Computed values

| Crystal | Space group | System | Theory | Remark | Result |
|---|---|---|---|---|---|
| a-InGaZnO (In:Ga:Zn = 3:1:1) | - | O atom (of a hydroxyl; neighbours In at 2.27 Å (which has 5 O), In at 2.28 Å (5 O), In at 2.29 Å (6 O); H at 0.967 Å; 0.97 Å from the defect) at interstitial H (charge +1; as a hydroxyl; nearest metals In at 2.5 Å, Ga at 2.6 Å, In at 2.7 Å, In at 2.7 Å and In at 2.7 Å), convolved with a 1 eV broadening function, energies calibrated on the observed peak of ZnO | r2SCAN with half a core hole | such values missed their lab check; a learned potential made the glass | oxygen K-edge photoabsorption onset (defined by σ reaching 0.25 Mb) 533.05 eV; E_centroid (O K-edge XAS, 528–548 eV) 539.88 eV; 1st peak energy in O K-XANES (of 3 peaks) 535.2 eV; position of the 2nd of 3 oxygen K-edge absorption peaks 538.6 eV; photon energy at the 3rd of 3 O K-edge absorption maxima 542.3 eV |
| MgO | Fm-3m | Au on Mg's site, charge 0, spin 1/2, about D4h symmetry, nucleus: Mg with 6 O at 2.04 to 2.11 Å, 4.24 Å from the atom with the most spin, mean of 4 alike | r2SCAN on HSE06 geometries | - | CQ(²⁵Mg) -1.52 MHz; Voronoi atomic spin population ρ 0.008 electrons |
| amorphous Ga-Zn-O with Ga:Zn = 1:5 | - | Zn atom (bonded to 4 O; 2.74 Å from the defect) at interstitial H (charge -1; as a hydroxyl; nearest metals Zn at 2.3 Å, Zn at 2.4 Å, Zn at 2.5 Å, Ga at 2.5 Å and Zn at 2.7 Å) | r2SCAN | not checked against measurements; a learned potential made the glass; metals trap two of the electrons, and in HSE06 such forms are almost never as stable as charge +1; includes a lasting rearrangement of the glass; without the cell's charged background, about 0.2 eV higher per unit of positive charge; with the core hole its sign may differ | Zn 1s binding energy shift without final-state effects, relative to the Zn average in the defect-free film -0.20 eV; defect-induced initial-state shift in the Zn 1s binding energy of the same atom 0.03 eV |
| diamond(111), with one H on each top C atom, after replacing 13.7 H per nm² by F | - | removal of one surface atom as CF4(g), 0.88 nm² cell | r2SCAN+rVV10 | not checked against measurements; an upper bound | lowest-energy removal cost among the sites examined, any ligands taken off the surface 7.68 eV |